DFT results

Q: What does CCSD(T)//ωB97X-D3(BJ) give for gas-phase TiClI fragmenting into TiI and atomic chlorine (remark: not checked against measurements)?
A: The BDE at 0 K is 5.16 eV.

Task: estimate the ωB97M-V//ωB97X-D3(BJ) result for the gas-phase dissociation Al(GeH3)Cl2 → AlCl2 + GeH3 (remark: not checked against measurements).
Answer: BDE at 0 K 2.97 eV